## adsorbed HF on a fluorinated α-Al2O3 (0001) surface carrying 15.3 bridging F atoms per nm², coverage 0.73 per nm², intact
r2SCAN+rVV10 results
remark: not checked against measurements
adsorption energy (negative if bound): -0.16 eV

## H2S/β-Si3N4(0001) with 6.0 nm⁻² Si–H and 6.0 nm⁻² NH, coverage 0.67 per nm², intact
r2SCAN+rVV10 results
remark: not checked against measurements
adsorption energy (negative if bound): -0.27 eV

## COS adsorbed on hydroxylated α-quartz SiO2(0001) with 9.7 geminal OH groups per nm², coverage 0.70 per nm², intact
RPBE-D3//r2SCAN+rVV10 results
remark: the same calculation in r2SCAN+rVV10 missed its lab check
adsorption energy (negative if bound): -0.20 eV

## benzene adsorbed on bare Rh(111), coverage 1.01 per nm², intact
vdW-DF2 results
remark: the same calculation in r2SCAN+rVV10 missed its lab check
adsorption energy (negative if bound): -0.80 eV